Simulation summary

Q: What does HSE06 on r²SCAN geometries give for a Ga atom (bonded to 4 O; 4.00 Å from the defect) at an O vacancy (charge 0; the missing O was bonded to 2 Ga and 1 Zn; nearest metals Ga at 1.3 Å, Zn at 1.8 Å, Ga at 2.4 Å, Ga at 2.9 Å and Zn at 3.5 Å) in amorphous Ga-Zn mixed oxide with a molar Ga-to-Zn ratio of 5:1 (remark: such values missed their lab check; a learned potential made the glass)?
A: The C_Q(⁷¹Ga) is 23.8 MHz.

Q: What does HSE06 on r²SCAN geometries give for a Ga atom (bonded to 4 O at 1.80 to 1.86 Å) in amorphous In-Ga mixed oxide with a molar In-to-Ga ratio of 1:5 (defect-free, quenched sample 4) (remark: such values missed their lab check; a learned potential made the glass)?
A: The C_Q(⁷¹Ga) is -21.1 MHz.

Q: What does r2SCAN meta-GGA give for a Ga atom (bonded to 4 O at 1.79 to 1.88 Å) in amorphous In-Ga oxide (In:Ga = 1:1) (defect-free, quenched sample 8) (remark: such values missed their lab check; a learned potential made the glass)?
A: The C_Q(⁷¹Ga) is -18.9 MHz and the asymmetry parameter of the nuclear quadrupole interaction is 0.89.

Task: estimate the HSE06 on r²SCAN geometries result for a Ga atom (bonded to 5 O; 3.55 Å from the defect) at an O vacancy holding one H (charge +1; as H on metal; the missing O was bonded to 2 Ga and 2 Zn; nearest metals Zn at 1.9 Å, Ga at 1.9 Å, Zn at 2.4 Å, Ga at 2.4 Å and Zn at 3.4 Å) in amorphous Ga-Zn mixed oxide with a molar Ga-to-Zn ratio of 2:1 (remark: such values missed their lab check; a learned potential made the glass; the sign means little, as η is near 1).
Answer: C_Q(⁷¹Ga) -9.8 MHz